{"compound": "low-density a-InGaZnO4 (ρ = 4.75 g/cm³)", "system": "In atom (bonded to 5 O; 3.65 Å from the defect) at an O vacancy (charge 0; the missing O was bonded to 1 In, 1 Ga and 1 Zn; nearest metals In at 1.6 Å, Ga at 1.7 Å, Zn at 1.8 Å, In at 3.7 Å and Zn at 4.0 Å)", "method": "LAK on r2SCAN geometries", "remark": "such values missed their lab check, which had only other elements; a learned potential made the glass", "C_Q(¹¹⁵In) [MHz]": -151}